r2SCAN+rVV10 run on bare (110) face of molybdenum, bis(tert-butylimido)bis(dimethylamido)molybdenum adsorbed on a full inhibitor layer of acetic acid (bound by AcOH → C2H3O* + O* + ½ H2; 3.9 per nm²), less one molecule per cell,, 1.54 nm² periodic slab model finished: minimum H(molecule)–Mo(surface) distance = 3.18 Å, height of the precursor's Mo relative to the undisturbed layer's topmost non-H atom = 2.8 Å, net Bader charge of the adsorbed molecule = 0.00 e
r2SCAN+rVV10 run on amorphous HfO2 with 6.7 OH per nm², carrying the product of MoCl5 → MoCl4* + Cl*, H2 adsorbed, 1.19 nm² cell (remark: one patch of a glass that a learned potential made) finished: minimum H(molecule)–Mo(surface) distance = 2.95 Å, net Bader charge of the adsorbed molecule = 0.00 e
r2SCAN+rVV10 run on methylated amorphous SiO2 (a model of SiOCH), with 2.8 Si-CH3 and 1.4 OH per nm², carrying the product of O-H* + MoO2Br2 → O-MoO2Br* + HBr, H2 adsorbed, 1.45 nm² cell (remark: one patch of a glass that a learned potential made; the slab may have a lower form) finished: minimum H(molecule)–Mo(surface) distance = 3.36 Å, net Bader charge of the adsorbed molecule = 0.00 e